[r2SCAN+SOC] MnFe2Pd9 (P4/mmm, tetragonal): anisotropy constant K = -0.0091 MJ/m³, magnetocrystalline anisotropy (MCA) = -0.0033 meV per magnetic atom
[r2SCAN+SOC] FeAlSi (I4mm, tetragonal): anisotropy constant K = 0.23 MJ/m³, magnetocrystalline anisotropy (MCA) = 0.053 meV per magnetic atom